We ran transition-state theory on rev-vdW-DF2//r2SCAN+rVV10 (no better than guessing on published processes) on the initial uptake of MoCl5 after the inhibitor hexafluoroacetylacetone (enol) (100 Pa; a full layer wherever it stays) on bare Mo(110) versus amorphous Si3N4 with 4.3 NH2 and 4.3 NH per nm² (precursor at 10 Pa) (remark: this method missed its lab check on sticking probabilities; first steps on ideal surfaces, not a film's selectivity; one patch of a glass that a learned potential made; the limits are for a further step that takes 1 s or no time; the slab has a lower form; this approach missed its lab check on selectivity; uptake on Mo(110) is rough; uptake on Si3N4 is rough) and found that its lower bound on the orders of magnitude by which uptake is faster on Mo(110) than on Si3N4 at 400 °C is -1.7, its lower bound on the orders of magnitude by which uptake is faster on Mo(110) than on Si3N4 at 550 °C is -3.8, its upper limit of log10(R_Mo(110)/R_Si3N4) for uptake at 400 °C is 1.6 and its upper limit of log10(R_Mo(110)/R_Si3N4) for uptake at 550 °C is 1.4.